Simulation summary

## gaseous MoCl3Br2, name: dibromotrichloromolybdenum
ωB97X-D3(BJ) results
smallest Cl-Mo-Cl angle: 97 degrees
largest Cl-Mo-Cl angle: 165 degrees